Calculated properties

formula	space group	method	density [g/cm³]	energy above competing phases [meV/atom]	cohesive energy [eV/atom]	states at Fermi level [per eV per atom]
LaNiIn4	Cmcm	r2SCAN meta-GGA	7.91	-21	3.52	0.37